Simulation summary

crystal  space group  system  method  remark  result
a 4-atom Pd cluster on monolayer MoS2  -  unreacted with the surface  HSE06+D3(BJ)//r2SCAN+rVV10  the same calculation in r2SCAN+rVV10 missed its lab check  energy of the heaped or upright form less the flat-lying form 0.29 eV
gas-phase reaction Mo(CO)5 + Si(NH2)(OSiH3)3 → MoH(NHSi(OSiH3)3)(CO)5  -  second reactant: a molecular model of an amino group on oxide; surface modeled: silicon oxynitride  r2SCAN-D4//ωB97X-D3(BJ)  not checked against measurements  ΔH‡(298 K) relative to separated reactants on the singlet surface 76.7 kJ/mol
amorphous indium gallium zinc oxide with an atomic ratio of In:Ga:Zn = 5:1:3  -  O atom (bonded to 4 In; to 3 In and 1 Zn without the defect; 2.59 Å from the defect) at an O vacancy holding two H (charge 0; as two H on metals; the missing O was bonded to 3 In and 1 Zn; nearest metals In at 2.0 Å, In at 2.5 Å, Zn at 2.5 Å, In at 2.7 Å and In at 2.8 Å)  DFT (r2SCAN)  such values missed their lab check; a learned potential made the glass; includes a lasting rearrangement of the glass  ¹⁷O C_Q 3.88 MHz; η (EFG) 0.56
Ca2Pt2In  No. 15  r2SCAN-optimized geometry with lattice parameters b < c < a  r2SCAN + SOC  -  resistivity-mean free path product ρλ in the constant-λ approximation (from the orientationally averaged conductivity) 36.2 ×10⁻¹⁶ Ω m²
the gas-phase dissociative ionization e⁻ + CrMe2 → CrMe + CH3⁺ + 2 e⁻  -  -  r2SCAN-D4//ωB97X-D3(BJ)  not checked against measurements  thermochemical threshold Eth(0 K) 12.08 eV
non-crystalline Al2O3  -  reaction Al-O + CH3OH → Al-OCH3 + H-O of one molecule with one Al-O bond, one typical reaction site, bond length 1.91 Å, first shell of the attacked Al: 5 O, of the leaving O: 4 Al at 91°, 92° and 156° to the bond  PBE0-D3(BJ) on r2SCAN+rVV10 geometries  barely checked against measurements; a learned potential made the glass; other bonds change too; probably about 0.2 eV too low, to judge by coupled cluster on molecules; the search is unsure in glasses with a metal; the attacked bond doesn't fully break  activation energy relative to the molecule's lowest-energy state next to the bond 1.59 eV
A15 Nb3Al  -  -  hybrid DFT (HSE06)  not checked against measurements; the lattice has imaginary phonons at 295 K in one or more functionals; this method has a lower state, which isn't used  ballistic conductance per unit area across the (001) plane 0.932 ×10¹⁵ S/m²; ballistic conductance per unit area across the (110) plane 1.01 ×10¹⁵ S/m²; ballistic conductance per unit area across the (111) plane 1.03 ×10¹⁵ S/m²; ballistic conductance per area, mean over all planes 0.998 ×10¹⁵ S/m²
elementary step *RhCl(CO)2 + *BH2 → *Rh(CO)2 + *BH2Cl on the Rh(211) surface  -  -  RPBE//rev-vdW-DF2  this method puts whole depositions too far uphill  reaction energy for separately adsorbed reactants and products 0.08 eV
the gas-phase dissociative ionization e⁻ + BMe2(NEtMe) → BMe2⁺ + NEtMe + 2 e⁻  -  -  CCSD(T)//ωB97X-D3(BJ)  not checked against measurements  thermochemical threshold Eth(0 K) 11.39 eV
adsorbed CH3NH2 on Ni(111)  -  -  rev-vdW-DF2  -  d(N_ads–Ni_surf), shortest 2.02 Å; length of the C–H bond in the adsorbed state 1.10 Å; length of the C–N bond in the adsorbed state 1.48 Å; length of the N–H bond in the adsorbed state 1.03 Å
Br-exchanged Si(111):H (one H per top Si atom) with 5.2 H per nm² converted to Br  -  reaction H(surface) + HBr(g) → Br(surface) + H2(g), 1.15 nm² supercell  r2SCAN+rVV10  this method missed its lab check on metals  mean energy change of the reaction on going from zero to this coverage -0.89 eV; incremental reaction energy, averaged from 2.6 per nm² up to this coverage -0.83 eV
HCl(a) → Cl(a) + H(a) dissociation step on the N/Ti-terminated TiN(100) facet  -  -  rev-vdW-DF2  this method missed its lab check; no saddle, as the path falls straight to the products; a reactant or product has no intact minimum  E_max of the proposed path vs. gas-phase reactant -0.28 eV
CHOH* → HCO* + H* on the Si-terminated tetragonal MoSi2(112) surface  -  -  optB88-vdW//rev-vdW-DF2  the same calculation in rev-vdW-DF2 missed its lab check; the surface itself rearranges  barrier height from the adsorbed reactant to the transition state 0.86 eV
AlN  -  Au_{i} defect, in the most stable geometry along its diffusion pathway  DFT (PBEsol)  a rival form or path lies close; not checked against measurements  relaxation volume for q = -1, EF at the VBM 24.0 Å3; defect relaxation volume in charge state -1 at EF = E_CBM 17.4 Å3
Ru  No. 194  free-standing (0001) slab, 1.71 nm thick,, slab of 8 atomic layers, ordered O adlayer (7.9 atoms/nm²) on the top surface  RPBE on rescaled r2SCAN geometries  -  DOS at EF per conductor atom 0.987 states/(eV atom)
BaTiO3 with the perovskite structure  -  (001) film clamped to the lattice of SrRuO3, space group P4mm, pseudocubic axes a ≤ b, single domain at 0 K and fixed strain  DFT (PBEsol)  the same calculation in r2SCAN+rVV10 missed its lab check; the cell is polar, so this may be a frozen ferroelectric's response  mean static relative permittivity 119; out-of-plane ε(0) 22.7; static dielectric tensor component εaa 167; static κ along the b axis 167; total (ionic + electronic) dielectric constant in the c direction 22.7